compound	system	theory	remark	result
regular Si-Si bond near the Si4O5N2/Si(001) interface with an Cl atom added	1.0 Å deep in Si, measured from interface 1	HISS	one site in one model; a metastable level in HSE06; the passivant doesn't stay bonded at the defect; the defect moves or rebonds away from this site; its rebonding leaves an atom further out short of a bond; the same calculation in HSE06 missed its lab check	Fermi energy relative to the Si VBM at which charge states 0 and -1 are equally stable 0.47 eV
a Si dangling bond (backed by two O and one Si) with P in place of the Si near the interface of SiO2 on Si(111)	1.4 Å into the amorphous SiO2 from interface 1	TASK	one site in one model; one charge is only metastable; the same calculation in HSE06 missed its lab check	Fermi energy relative to the Si VBM at which charge states 0 and -1 are equally stable 2.39 eV
a Si vacancy near the interface of HfO2 on Si(001)	3.0 Å into the Si from interface 2, the lower (001) face of Si against HfO2, at a site bonded to 4 Si	r2SCAN meta-GGA	one site in one model; one charge is only metastable; a nearby site is lower; a lower state of another sort isn't counted; not converged with the cell's size; a broken-symmetry spin state; the same calculation in HSE06 missed its lab check	Fermi energy relative to the Si VBM at which charge states +1 and 0 are equally stable -0.01 eV